boron interstitial impurity at the (110) twin interface in MnP-type NiSi, one solute per 0.68 nm² of boundary area; RPBE (remark: not checked against measurements); segregation energy from an interstitial site in bulk NiSi (negative if bound) (most stable site) -0.51 eV